First-principles data

DFT-r2SCAN gives a Ga atom (bonded to 5 O; 3.81 Å from the defect) at an O vacancy holding one H (charge +1; as H on metal; the missing O was bonded to 1 In, 1 Ga and 2 Zn; nearest metals Ga at 1.9 Å, Zn at 2.1 Å, Zn at 2.5 Å, In at 2.6 Å and Ga at 3.5 Å) in a-InGaZnO₄ model prepared by cooling at 3 K/ps (remark: not checked against measurements; a learned potential made the glass; without the cell's charged background, about 0.2 eV higher per unit of positive charge; with the core hole its sign may differ) a Ga 1s binding energy shift in the initial-state approximation, relative to the Ga mean in the pristine film of -0.41 eV and a defect-induced initial-state shift in the Ga 1s binding energy of the same atom of -0.02 eV.